formula; space group; functional; result
Zr3Ga2N; P4_132; r²SCAN; calculated band gap 0.0 eV
RhAuSn2; P-3m1; r²SCAN; formation energy -0.3 eV/atom
Li2BaPbO4; I-42m; PBE0; calculated band gap 4.0 eV
V3Si2O8; P2_1/c; r2SCAN+U+rVV10; "largest atomic moment 2.14 μB; magnetisation 0.00 T; lead of parallel spins over the best other order -3 meV per magnetic atom"
ScAl2CON; R-3m; r²SCAN; "density 3.51 g/cm³; energy above competing phases 24 meV/atom; cohesive energy 6.22 eV/atom"
Gd2MoO6; C2/c; r2SCAN+U+rVV10; formation energy -3.1 eV/atom
SrNi2P4; Fddd; r²SCAN; net magnetic moment 0.0 μB/atom
chalcopyrite AgInSe2; -; r²SCAN; "shear modulus 14 GPa; Young's modulus 37 GPa"